Computed values

Formula; Space group; System; Functional; d_NN(Se), site closest to fault plane [Å]; Se nearest-neighbour distance far from the fault plane [Å]; Relaxation volume far from the fault [Å^3]
Hf; P63/mmc, #194; Se_Hf at the (0001) I2 stacking fault; r²SCAN; 3.039; 3.113; -7.2